First-principles data

According to DFT (PBEsol), GeP3 (R-3m) has a logarithmically averaged phonon energy ħω_log of 20.5 meV, a defect-free London length λL of 56 nm, a superconducting coherence length in the clean limit of 2029 nm and an electron–phonon coupling constant times mean square phonon energy of 291 meV². According to r²SCAN+rVV10 with independent particles and r²SCAN+rVV10's gap, InOCl (Pmmn) (gap: own, wavelength: 2000, thickness: 500) has an IPA optical dielectric constant of 3.69.